Computed values

Crystal; Symmetry; System; Theory; Result
trigonal CaAlGeH; P3m1; -; HSE06; "computed minimum direct band gap 1.820 eV; hole conductivity effective mass (directional harmonic mean) 0.393 mₑ"
monoclinic PtSBr2; P21/m; (100)-plane biaxial strain: -2%; HSE06; computed minimum direct band gap 2.256 eV
orthorhombic ordered Al0.5Ga0.5OCl; Pmm2; -; DD-RSH-CAM; computed minimum direct band gap 7.820 eV
In2Se5S; P1; +2% uniaxial strain along [001], other dimensions held; DD-r2SCANH; computed minimum direct band gap 1.708 eV